Relaxed structures from a DFT study of the gas-phase silylation Cu(acac)2 + SiHCl3 → Cu(SiCl3)(acac) + Hacac; Hacac: acetylacetone (enol), acac: acetylacetonate

They can include metastable forms and fragments. Learned potentials proposed many of the starting structures.

A free molecule (5 C, 3 Cl, 1 Cu, 7 H, 2 O and 1 Si atoms, doublet), relaxed in ωB97X-D3(BJ):
19
pbc="F F F"
Cu -1.023 1.432 0.279
C 1.844 0.592 -2.63
H 1.219 0.783 -3.516
H 2.475 1.481 -2.479
H 2.48 -0.284 -2.811
C 0.949 0.419 -1.43
O 0.188 1.411 -1.171
C 0.997 -0.775 -0.689
H 1.696 -1.542 -1.022
C 0.22 -1.065 0.448
C 0.385 -2.395 1.14
H 0.673 -2.216 2.187
H -0.588 -2.91 1.155
H 1.134 -3.033 0.655
O -0.648 -0.298 0.986
Cl -1.82 1.948 3.721
Si -2.6 1.975 1.824
Cl -4.155 0.637 1.799
Cl -3.426 3.841 1.554

The reactants' complex (10 C, 3 Cl, 1 Cu, 15 H, 4 O and 1 Si atoms, doublet), relaxed in ωB97X-D3(BJ):
34
pbc="F F F"
Cu -0.208 0.422 0.381
C 1.349 -0.279 4.24
H 2.401 -0.124 3.958
H 1.003 0.646 4.727
H 1.276 -1.116 4.947
C 0.535 -0.504 2.988
O 0.591 0.434 2.135
C -0.211 -1.689 2.847
H -0.167 -2.424 3.651
C -1.039 -1.958 1.747
C -1.83 -3.244 1.702
H -1.703 -3.85 2.609
H -1.508 -3.829 0.826
H -2.895 -3.005 1.56
O -1.195 -1.198 0.738
C 1.633 3.94 -1.061
H 2.672 3.618 -0.894
H 1.355 4.594 -0.22
H 1.569 4.501 -2.002
C 0.739 2.722 -1.05
O 0.764 2.047 0.024
C -0.041 2.423 -2.183
H 0.012 3.097 -3.038
C -0.894 1.314 -2.266
C -1.744 1.112 -3.497
H -1.605 0.088 -3.871
H -1.509 1.832 -4.293
H -2.803 1.219 -3.213
O -1.04 0.427 -1.361
Cl 1.921 -1.357 -0.564
Si 0.761 -2.229 -1.993
H -0.652 -2.204 -1.628
Cl 1.086 -1.266 -3.751
Cl 1.379 -4.157 -2.194
